First-principles data

| Compound | Space group | Theory | Result | measured |
|---|---|---|---|---|
| C₁₉H₁₄NOPS | P1̄, no. 2 | r²SCAN+rVV10 shifted to the HSE06 gap | refractive index in the long-wavelength limit 1.84; electronic contribution to the dielectric constant 3.40; RI at 589 nm 1.91; static electronic birefringence 0.184; birefringence at 589 nm 0.217; Abbe number 18 | - |
| YBaBS₄ | P2₁/m, no. 11 | r²SCAN shifted to the HSE06 gap | refractive index in the long-wavelength limit 2.33; electronic contribution to the dielectric constant 5.44; RI at 589 nm 2.43; static electronic birefringence 0.058; birefringence at 589 nm 0.068; Abbe number 18 | - |
| MnCaCsBr₅ | C2/c, no. 15 | r²SCAN+U+rVV10 shifted to the HSE06 gap | refractive index in the long-wavelength limit 1.72; electronic contribution to the dielectric constant 2.96; RI at 589 nm 1.75; static electronic birefringence 0.024; birefringence at 589 nm 0.027; Abbe number 33 | - |
| MnCo₅MgO₁₂ | P1, no. 1 | r²SCAN+U+rVV10 shifted to the HSE06 gap | refractive index in the long-wavelength limit 2.58; electronic contribution to the dielectric constant 6.66; RI at 589 nm 2.85; static electronic birefringence 0.513; birefringence at 589 nm 0.660; optical absorption edge at 1 μm⁻¹ (direct transitions only) 2.63 eV | - |
| Nd2Zr2O5S2 | I4/mmm | r²SCAN shifted to the HSE06 gap | refractive index in the long-wavelength limit 2.21; electronic contribution to the dielectric constant 4.87; RI at 589 nm 2.28; static electronic birefringence 0.006; birefringence at 589 nm 0.012; Abbe number 23 | - |
| RbBr₆Cl | P1, no. 1 | r²SCAN+rVV10 shifted to the HSE06 gap | refractive index in the long-wavelength limit 2.12; electronic contribution to the dielectric constant 4.49; RI at 589 nm 2.31; static electronic birefringence 1.008; birefringence at 589 nm 1.321; optical absorption edge at 1 μm⁻¹ (direct transitions only) 3.06 eV | - |
| MnY₆Si₂S₁₄ | P3, no. 143 | r²SCAN shifted to the HSE06 gap | refractive index in the long-wavelength limit 2.50; electronic contribution to the dielectric constant 6.26; RI at 589 nm 2.64; static electronic birefringence 0.001; birefringence at 589 nm 0.007; optical absorption edge at 1 μm⁻¹ (direct transitions only) 2.69 eV | - |
| SiH2Br2 | Fdd2 | r²SCAN+rVV10 shifted to the HSE06 gap | refractive index in the long-wavelength limit 1.73; electronic contribution to the dielectric constant 2.98; RI at 589 nm 1.75; static electronic birefringence 0.203; birefringence at 589 nm 0.220; Abbe number 37 | - |
| SrYbO₂H₂Cl₂ | P3m1, no. 156 | r²SCAN shifted to the HSE06 gap | refractive index in the long-wavelength limit 1.74; electronic contribution to the dielectric constant 3.02; RI at 589 nm 1.81; static electronic birefringence 0.008; birefringence at 589 nm 0.010; optical absorption edge at 1 μm⁻¹ (direct transitions only) 2.43 eV | - |
| C17H14N4S | P21 | r²SCAN+rVV10 shifted to the HSE06 gap | refractive index in the long-wavelength limit 1.95; electronic contribution to the dielectric constant 3.82; RI at 589 nm 2.09; static electronic birefringence 0.246; birefringence at 589 nm 0.364; Abbe number 7.1 | - |
| C₁₄H₂₆Cu₂N₄O₁₀ | P1̄, no. 2 | r²SCAN+rVV10 shifted to the HSE06 gap | refractive index in the long-wavelength limit 1.63; electronic contribution to the dielectric constant 2.64; RI at 589 nm 1.65; static electronic birefringence 0.152; birefringence at 589 nm 0.167; Abbe number 39 | - |
| Al₂PdCl₈ | P2₁/c, no. 14 | r²SCAN+rVV10 shifted to the HSE06 gap | refractive index in the long-wavelength limit 1.74; electronic contribution to the dielectric constant 3.04; RI at 589 nm 1.78; static electronic birefringence 0.112; birefringence at 589 nm 0.133; Abbe number 23 | - |
| Dy3(SeO3)4F | P63mc | r²SCAN shifted to the HSE06 gap | refractive index in the long-wavelength limit 1.78; electronic contribution to the dielectric constant 3.15; RI at 589 nm 1.80; static electronic birefringence 0.005; birefringence at 589 nm 0.007; Abbe number 44 | - |
| Ba₂H₃Cl | P3̄m1, no. 164 | r²SCAN shifted to the HSE06 gap | refractive index in the long-wavelength limit 1.94; electronic contribution to the dielectric constant 3.77; RI at 589 nm 2.01; static electronic birefringence 0.067; birefringence at 589 nm 0.086; Abbe number 17 | - |
| Pu₂YNa₃Te₆ | C2/m, no. 12 | r²SCAN+rVV10 shifted to the HSE06 gap | refractive index in the long-wavelength limit 2.53; electronic contribution to the dielectric constant 6.38; RI at 589 nm 2.86; static electronic birefringence 0.223; birefringence at 589 nm 0.466; optical absorption edge at 1 μm⁻¹ (direct transitions only) 2.10 eV | - |
| C₃H₆N₄O | P2₁/c, no. 14 | r²SCAN+rVV10 shifted to the HSE06 gap | refractive index in the long-wavelength limit 1.63; electronic contribution to the dielectric constant 2.64; RI at 589 nm 1.64; static electronic birefringence 0.111; birefringence at 589 nm 0.116; Abbe number 54 | - |
| InCl₂ | Pnna, no. 52 | r²SCAN+rVV10 shifted to the HSE06 gap | refractive index in the long-wavelength limit 1.90; electronic contribution to the dielectric constant 3.60; RI at 589 nm 1.96; static electronic birefringence 0.050; birefringence at 589 nm 0.061; Abbe number 18 | InCl2 (phase not stated): refractive index 1.726 |
| AuCeRbSe₃ | Cmcm, no. 63 | r²SCAN+rVV10 shifted to the HSE06 gap | refractive index in the long-wavelength limit 2.73; electronic contribution to the dielectric constant 7.47; RI at 589 nm 3.47; static electronic birefringence 0.465; birefringence at 589 nm 1.352; optical absorption edge at 1 μm⁻¹ (direct transitions only) 1.79 eV | - |
| alpha-KMo₂O₁₃P₃ | - | r²SCAN+U shifted to the HSE06 gap | refractive index in the long-wavelength limit 1.76; electronic contribution to the dielectric constant 3.09; RI at 589 nm 1.79; static electronic birefringence 0.103; birefringence at 589 nm 0.109; Abbe number 30 | - |
| Na₂FrSbS₄ | I4̄2m, no. 121 | r²SCAN+rVV10 shifted to the HSE06 gap | refractive index in the long-wavelength limit 1.99; electronic contribution to the dielectric constant 3.97; RI at 589 nm 2.07; static electronic birefringence 0.021; birefringence at 589 nm 0.023; Abbe number 16 | - |
| PuAgCa₂O₆ | C2/m, no. 12 | r²SCAN shifted to the HSE06 gap | refractive index in the long-wavelength limit 2.47; electronic contribution to the dielectric constant 6.10; RI at 589 nm 2.21; static electronic birefringence 0.370; birefringence at 589 nm 0.212; optical absorption edge at 1 μm⁻¹ (direct transitions only) 1.73 eV | - |
| 9R-NiCsF₃ | - | r²SCAN+U shifted to the HSE06 gap | refractive index in the long-wavelength limit 1.57; electronic contribution to the dielectric constant 2.45; RI at 589 nm 1.58; static electronic birefringence 0.011; birefringence at 589 nm 0.011; Abbe number 73 | NiCsF3 (P63/mmc): refractive index 1.5102 (at 589 nm, greatest principal value) |
| Hf₃TeCl₇ | Cm, no. 8 | r²SCAN+rVV10 shifted to the HSE06 gap | refractive index in the long-wavelength limit 2.28; electronic contribution to the dielectric constant 5.19; RI at 589 nm 2.50; static electronic birefringence 0.230; birefringence at 589 nm 0.209; optical absorption edge at 1 μm⁻¹ (direct transitions only) 1.21 eV | - |
| NbInO₄ | Cmcm, no. 63 | r²SCAN shifted to the HSE06 gap | refractive index in the long-wavelength limit 1.92; electronic contribution to the dielectric constant 3.68; RI at 589 nm 1.95; static electronic birefringence 0.084; birefringence at 589 nm 0.088; Abbe number 38 | - |
| Tl2Te3 | Cc | r²SCAN+rVV10 shifted to the HSE06 gap | refractive index in the long-wavelength limit 4.19; electronic contribution to the dielectric constant 17.5; RI at 589 nm 4.45; static electronic birefringence 1.240; birefringence at 589 nm 1.218; optical absorption edge at 1 μm⁻¹ (direct transitions only) 1.21 eV | - |
| C₁₄H₃₂I₄P₂Se₂ | P1̄, no. 2 | r²SCAN+rVV10 shifted to the HSE06 gap | refractive index in the long-wavelength limit 2.00; electronic contribution to the dielectric constant 3.98; RI at 589 nm 2.14; static electronic birefringence 0.688; birefringence at 589 nm 0.957; optical absorption edge at 1 μm⁻¹ (direct transitions only) 3.31 eV | - |
| CsRbMgPb | Ama2 | r²SCAN shifted to the HSE06 gap | refractive index in the long-wavelength limit 3.46; electronic contribution to the dielectric constant 11.9; RI at 589 nm 2.44; static electronic birefringence 0.677; birefringence at 589 nm 0.915; optical absorption edge at 1 μm⁻¹ (direct transitions only) 0.69 eV | - |
| Bi₂AuK₂Rb₃ | R3̄m, no. 166 | r²SCAN shifted to the HSE06 gap + SOC | refractive index in the long-wavelength limit 2.81; electronic contribution to the dielectric constant 7.88; RI at 589 nm 3.28; static electronic birefringence 0.714; birefringence at 589 nm 0.783; optical absorption edge at 1 μm⁻¹ (direct transitions only) 1.10 eV | - |
| AuNa₆Br₈ | I4/mmm, no. 139 | r²SCAN+rVV10 shifted to the HSE06 gap | refractive index in the long-wavelength limit 1.86; electronic contribution to the dielectric constant 3.48; RI at 589 nm 1.79; static electronic birefringence 0.162; birefringence at 589 nm 0.410; optical absorption edge at 1 μm⁻¹ (direct transitions only) 1.48 eV | - |
| Lu₁₃Gd₃O₂₄ | C2, no. 5 | r²SCAN shifted to the HSE06 gap | refractive index in the long-wavelength limit 1.94; electronic contribution to the dielectric constant 3.75; RI at 589 nm 1.96; static electronic birefringence 0.002; birefringence at 589 nm 0.002; Abbe number 47 | - |
| TiCaGeO₅ | C2/c, no. 15 | r²SCAN shifted to the HSE06 gap | refractive index in the long-wavelength limit 1.98; electronic contribution to the dielectric constant 3.94; RI at 589 nm 2.04; static electronic birefringence 0.154; birefringence at 589 nm 0.180; Abbe number 26 | - |
| PtTeICl | P21/m | r²SCAN+rVV10 shifted to the HSE06 gap | refractive index in the long-wavelength limit 4.06; electronic contribution to the dielectric constant 16.5; RI at 589 nm 5.10; static electronic birefringence 0.897; birefringence at 589 nm 0.576; optical absorption edge at 1 μm⁻¹ (direct transitions only) 1.16 eV | - |